First-principles data

With RPBE//rev-vdW-DF2, we obtain for cyclo[C(CHCH3)CHCHCHCHCH](ads) + O(ads) → cyclo[C(CHCH2)CHCHCHCHCH](ads) + OH(ads) on Mo(111) an activation energy relative to the separately adsorbed reactants of 0.66 eV.
Calculations on the AlH3Cl + CoCl → AlH2Cl + CoHCl reaction with all species adsorbed on Al/Co-terminated CoAl(110) with optB88-vdW//rev-vdW-DF2 (remark: the same calculation in rev-vdW-DF2 missed its lab check; the program warned about an electronic state) yield an activation energy relative to the separately adsorbed reactants of 1.43 eV.
With r2SCAN+rVV10//rev-vdW-DF2, we obtain for the surface reaction hfac(ads) + H2O(ads) → Hhfac(ads) + OH(ads) on Rh(211) (Hhfac: hexafluoroacetylacetone (enol), hfac: hexafluoroacetylacetonate) (remark: the same calculation in rev-vdW-DF2 missed its lab check; the slab's lower magnetic state isn't used) an activation energy relative to the separately adsorbed reactants of 0.42 eV.
Calculations on the surface reaction HI* + Cl* → HCl* + I* on the Ru(0001) surface with optB88-vdW//rev-vdW-DF2 (remark: the same calculation in rev-vdW-DF2 missed its lab check; a lower minimum lies just before the saddle) yield an activation energy relative to the separately adsorbed reactants of 0.08 eV.